Janus SnSeS (P3m1, no. 156) (temperature: 600, doping: 20) was studied in r²SCAN, where its ratio of best-axis to polycrystalline power factor (n-type) equals 1.35.
MgSrSbH (P3m1, no. 156) (temperature: 600, doping: 20) was studied in r²SCAN, where its ratio of best-axis to polycrystalline power factor (n-type) equals 1.40.